Simulation summary

Task: estimate the r2SCAN result for the titanium nickel phosphide TiNi₄P₂ (space group P4₂/mnm).
Answer: CIELAB lightness L* 75, a* -1, b* coordinate in CIELAB colour space 2 and C*_ab 2

Q: What does r2SCAN give for the hafnium niobium antimonide HfNbSb (space group Pmmn)?
A: The CIELAB lightness L* is 78, the a* is 0.00, the b* coordinate in CIELAB colour space is 1 and the C*_ab is 1.

Task: estimate the r2SCAN result for the platinum rhodium telluride PtRh₂Te₂ (space group Ibam).
Answer: CIELAB lightness L* 78, a* 3, b* coordinate in CIELAB colour space 1 and C*_ab 3

Task: estimate the r2SCAN result for the Mg-Ga-Al compound MgGaAl (space group P-6m2).
Answer: CIELAB lightness L* 93, a* -3, b* coordinate in CIELAB colour space 1 and C*_ab 4

Task: estimate the r2SCAN result for the Sc-Mg-Pd-Ga compound Sc₅Mg₂Pd₂Ga (space group P4/mbm).
Answer: CIELAB lightness L* 79, a* -2, b* coordinate in CIELAB colour space 3 and C*_ab 3

Q: What does r2SCAN give for the Ca-Pd-Sn compound CaPd₂Sn (space group Pmmn)?
A: The CIELAB lightness L* is 78, the a* is 5, the b* coordinate in CIELAB colour space is 12 and the C*_ab is 13.

Task: estimate the r2SCAN+rVV10 result for Sr6PdPt (space group Amm2).
Answer: CIELAB lightness L* 80, a* -1, b* coordinate in CIELAB colour space 16 and C*_ab 16

Task: estimate the r2SCAN result for the Sr-Ag-Ga compound SrAg₆Ga₄ (space group P-6m2).
Answer: CIELAB lightness L* 87, a* 2, b* coordinate in CIELAB colour space 5 and C*_ab 6

Task: estimate the r2SCAN result for the Sc-Au-Zn compound Sc₃Au₄Zn₂ (space group C2/m).
Answer: CIELAB lightness L* 76, a* 0.00, b* coordinate in CIELAB colour space 4 and C*_ab 4

Q: What does r2SCAN give for PtAg3 (space group C2/m)?
A: The CIELAB lightness L* is 81, the a* is 2, the b* coordinate in CIELAB colour space is 4 and the C*_ab is 4.

Q: What does r2SCAN give for the Nb-Ni-Al compound NbNi₉Al₂ (space group P4/mmm)?
A: The CIELAB lightness L* is 83, the a* is 1, the b* coordinate in CIELAB colour space is 2 and the C*_ab is 3.

Task: estimate the r2SCAN result for PdPt2 (space group I4/mmm).
Answer: CIELAB lightness L* 90, a* 0.00, b* coordinate in CIELAB colour space 4 and C*_ab 4